r2SCAN predicts that Na3Tl2InO6 [C2/m] has an elastic stiffness C11 of 197 GPa, an elastic stiffness C12 of 80.2 GPa, an elastic stiffness C13 of 46.0 GPa, an elastic stiffness C22 of 199 GPa, an elastic stiffness C23 of 45.7 GPa and an elastic stiffness C33 of 131 GPa.

r2SCAN+rVV10 predicts that AuZrF6 [P-1] has a hole DOS effective mass of 20 m_0, a hole effective density of states (Nv) at 300 K of 2.2e+21 per cm³ and a splitting between the top valence band and the next same-spin band of 0.24 eV.